First-principles data

1. W in Im-3m, C migration by the interstitial mechanism: PBEsol on rescaled r2SCAN geometries (remark: the same calculation in r2SCAN missed its lab check on diffusivities) migration barrier for diffusion in three dimensions (without zero-point energy) 1.53 eV, migration barrier for diffusion in three dimensions (with zero-point energy from r2SCAN) 1.48 eV
2. RuO2 in P42/mnm, hydrogen diffusing interstitially: RPBE on rescaled r2SCAN geometries (remark: not checked against measurements; run without spin, though r2SCAN would give the crystal moments) migration barrier for diffusion in three dimensions (without zero-point energy) 1.21 eV, migration barrier for diffusion in three dimensions (with zero-point energy from r2SCAN) 1.16 eV
3. Al3Sc in Pm-3m, argon diffusing interstitially, resting state: Ar_Al + kicked-out Al: r2SCAN+rVV10 on rescaled r2SCAN geometries (remark: not checked against measurements; the small cell strains the interstitial, raising its energy) migration barrier for diffusion in three dimensions (without zero-point energy) 1.91 eV, migration barrier for diffusion in three dimensions (with zero-point energy from r2SCAN) 1.92 eV
4. CuAl2 in I4/mcm, helium diffusing interstitially: r2SCAN+rVV10 on rescaled r2SCAN geometries (remark: not checked against measurements) migration barrier for diffusion in three dimensions (without zero-point energy) 1.16 eV, migration barrier for diffusion in three dimensions (with zero-point energy from r2SCAN) 1.14 eV
5. Al in Fm-3m, O migration by the interstitial mechanism: RPBE on rescaled r2SCAN geometries (remark: the same calculation in r2SCAN missed its lab check on diffusivities) migration barrier for diffusion in three dimensions (without zero-point energy) 1.05 eV, migration barrier for diffusion in three dimensions (with zero-point energy from r2SCAN) 1.02 eV
6. Ni in Fm-3m, fluorine diffusing interstitially, FM: r2SCAN on rescaled RPBE geometries (remark: not checked against measurements; this functional tends to overestimate metals' moments) migration barrier for diffusion in three dimensions (without zero-point energy) 0.73 eV, migration barrier for diffusion in three dimensions (with zero-point energy from RPBE) 0.70 eV
7. Rh in Fm-3m, C migration by the interstitial mechanism: RPBE on rescaled r2SCAN geometries (remark: the same calculation in r2SCAN missed its lab check on diffusivities) migration barrier for diffusion in three dimensions (without zero-point energy) 1.58 eV, migration barrier for diffusion in three dimensions (with zero-point energy from r2SCAN) 1.57 eV
8. Pt in Fm-3m, carbon diffusing interstitially: DFT-r2SCAN (remark: this method missed its lab check on diffusivities; run without spin, though r2SCAN would give the crystal moments) migration barrier for diffusion in three dimensions (without zero-point energy) 1.16 eV, migration barrier for diffusion in three dimensions (with zero-point energy) 1.12 eV
9. IrSi in Pnma, carbon diffusing interstitially: DFT-r2SCAN (remark: not checked against measurements) migration barrier for diffusion in three dimensions (without zero-point energy) 1.61 eV, migration barrier for diffusion in three dimensions (with zero-point energy) 1.57 eV
10. Nb2N in P-31m, hydrogen diffusing interstitially: DFT-r2SCAN (remark: not checked against measurements; reaching this path from the most stable site may cost more) migration barrier for diffusion in three dimensions (without zero-point energy) 0.95 eV, migration barrier for diffusion in three dimensions (with zero-point energy) 1.02 eV
11. Ta in Im-3m, O migration by the interstitial mechanism: DFT-r2SCAN (remark: this method missed its lab check on diffusivities) migration barrier for diffusion in three dimensions (without zero-point energy) 1.05 eV, migration barrier for diffusion in three dimensions (with zero-point energy) 1.03 eV
12. Ir in Fm-3m, P migration by the interstitial mechanism: r2SCAN+rVV10 on rescaled r2SCAN geometries (remark: not checked against measurements; the small cell strains the interstitial, raising its energy; the small cell strains the saddle, raising its energy) migration barrier for diffusion in three dimensions (without zero-point energy) 2.31 eV, migration barrier for diffusion in three dimensions (with zero-point energy from r2SCAN) 2.29 eV